Simulation summary

crystal, space group, case, method, result
WC, P-6m2, "vacancy-mediated migration of iron, occupying the W lattice site, associated with a missing W atom", PBEsol on r²SCAN geometries, magnetic moment of Fe (at the transition state) 0 μB
Re, P6_3/mmc, point defect Fe_Re, optB86b-vdW on r²SCAN geometries, magnetic moment of Fe 0 μB